DFT results

When LiLuC [P4/nmm] is calculated with DFT (r2SCAN), the formation enthalpy is -0.14 eV per atom.
When PbF$_4$ [P4/mbm, #127] (without spin polarization) is calculated with DFT (r2SCAN), the formation enthalpy is -1.99 eV per atom. In experiments on PbF4 (I4/mmm), the formation enthalpy is -225 kcal/mol (298 K).
We ran DFT (r2SCAN) on LiRe$_2$O$_6$ [Immm, #71] and found that its formation enthalpy is -1.82 eV per atom.
When GdTi$_3$Te$_6$ [R$\bar{3}$, #148] is calculated with r²SCAN+rVV10, the formation enthalpy is -1.01 eV per atom.
When InAlO3 [R3c] is calculated with DFT-PBE, the formation enthalpy is -2.20 eV per atom.
When CaTiN$_2$ [Pmmn, #59] is calculated with r²SCAN+rVV10, the formation enthalpy is -1.70 eV per atom.
We ran DFT-PBE on Ni$_2$Ga [Pnma, #62] (without spin polarization) and found that its formation enthalpy is -0.34 eV per atom.
When Sc$_4$NiPt [P2$_1$/m, #11] is calculated with DFT (r2SCAN), the formation enthalpy is -0.69 eV per atom.
When Hg$_2$Au$_7$I$_{11}$ [C2, #5] is calculated with DFT-PBE, the formation enthalpy is -0.13 eV per atom.
We ran r²SCAN+rVV10 on SrGaSn [P6$_3$/mmc, #194] and found that its formation enthalpy is -0.66 eV per atom.
We ran r²SCAN+rVV10 on RbCdZnSb$_2$ [Cmme, #67] and found that its formation enthalpy is -0.31 eV per atom.
We ran DFT (r2SCAN) on BaAu$_2$F$_8$ [P$\bar{1}$, #2] and found that its formation enthalpy is -2.06 eV per atom.
When LuTaO4 [I41/a] is calculated with hybrid DFT (HSE06), the formation enthalpy is -3.33 eV per atom.
We ran PBE0 on PbLuAgF6 [P-62c] and found that its formation enthalpy is -2.93 eV per atom.
When K$_2$AuBr$_4$ [P2/m, #10] is calculated with r²SCAN+rVV10, the formation enthalpy is -1.18 eV per atom.
When KTaS$_2$ [P6$_3$/mmc, #194] is calculated with DFT (r2SCAN), the formation enthalpy is -1.33 eV per atom.
When Cs2MnCl5 [P4/mmm] is calculated with r²SCAN+U+rVV10, the formation enthalpy is -1.86 eV per atom.
We ran r²SCAN+U on MnVO$_3$ [Cc, #9] and found that its formation enthalpy is -2.28 eV per atom.
When Ta$_2$O$_3$ [R$\bar{3}$, #148] is calculated with DFT (r2SCAN), the formation enthalpy is -2.60 eV per atom.
We ran DFT (r2SCAN) on Ti2FeIr4Zn [P4/mmm] and found that its formation enthalpy is -0.67 eV per atom.
When LiGaSi [P6$_3$mc, #186] is calculated with DFT (r2SCAN), the formation enthalpy is -0.25 eV per atom.
We ran DFT (r2SCAN) on Mg$_4$CdZnN$_4$ [P4/mmm, #123] and found that its formation enthalpy is -0.59 eV per atom.
We ran DFT (r2SCAN) on Sr$_2$NiIrO$_6$ [I4/m, #87] and found that its formation enthalpy is -1.93 eV per atom.
We ran DFT-PBE on Tm2RhSn2 [C2/m] and found that its formation enthalpy is -0.78 eV per atom.
When MgTe [P4$_2$/mnm, #136] is calculated with DFT-PBE, the formation enthalpy is -0.85 eV per atom. When MgTe (wurtzite, P63mc) is measured, the formation enthalpy is -209.2 kJ/mol (298 K).
When Tl$_2$PbCdTe$_4$ [I$\bar{4}$2m, #121] is calculated with HSEsol, the formation enthalpy is -0.28 eV per atom.
We ran DFT-PBE on BaICl [Pnma, #62] and found that its formation enthalpy is -2.25 eV per atom.
We ran DFT (r2SCAN) on Ba2Mn2SnSb3 [Immm] and found that its formation enthalpy is -0.73 eV per atom.
When Li$_7$Si$_2$B [R$\bar{3}$m, #166] is calculated with DFT-PBE, the formation enthalpy is -0.11 eV per atom.
We ran DFT (r2SCAN) on KB2PO6 [Cc] and found that its formation enthalpy is -2.49 eV per atom.
We ran r²SCAN+D4 on P$_4$N$_2$H$_4$S$_4$ [P1, #1] and found that its formation enthalpy is -0.23 eV per atom.
When LuFe5Al7 [Imm2] is calculated with DFT (r2SCAN), the formation enthalpy is -0.36 eV per atom.